Computed values

formula, symmetry, functional, average electron effective mass [m_e]
Tutton salt Rb2Zn(SeO4)2·6H2O, -, r2SCAN, 0.59
RbThS2F, "P2_1/m, monoclinic", r2SCAN+rVV10, 1.40